Simulation summary

crystal & system & method & remark & coating-induced work function change [eV] \\
\hline
pristine Cu(100) & ordered monolayer of the carboxylic acid C12H24O2 (R-COOH → RCOO* + ½ H2, R = undecyl), 3.94 molecules per nm², 1 per cell & optB88-vdW on rev-vdW-DF2 geometries & this kind of calculation missed its lab check; such changes were mostly too negative; noisy by about 0.05 eV & -0.81 \\